DFT results

Q: What does r2SCAN+rVV10 give for the Sr-terminated SrHfO3(101)–Ru(0001) interface (remark: this method failed a lab check: a work of adhesion's change between two substrates)?
A: The work of separation is 1.03 J/m², the work of adhesion (at most twice the metal's surface energy) is 1.03 J/m² and the contact angle is 133 degrees.

Task: estimate the r2SCAN+rVV10 result for L12 CuAu3(111) on fcc Cu(111), lattice match 2.
Answer: work of separation 2.92 J/m², shortest distance across 2.41 Å and contact potential 0.152 eV